Computed values

C2H5F6N2Bi (P21/c)
functional: r2SCAN+D3(BJ)
E_form: -1.08 eV atom⁻¹